With phonons alone in PBEsol, with the spins held in order, at 300 K, we obtain for FeCo3Ni4 [Amm2] a mean free path of conduction electrons at 300 K limited by lattice vibrations alone of 61.0 nm and an intrinsic (phonon-limited) resistivity ρ at 300 K of 2.46 μΩ-cm.
With r²SCAN+rVV10, we obtain for ordered Cs2Te1.5Se0.5S [#6] a formation enthalpy of -1.0 eV per atom.
With r²SCAN, we obtain for AgHg2AlTe4 [#82] a magnetic moment of 0.0 μB per atom.
Calculations on TbAu3In2 [P63/mmc] with GGA-PBEsol yield a formation enthalpy of -0.5 eV per atom.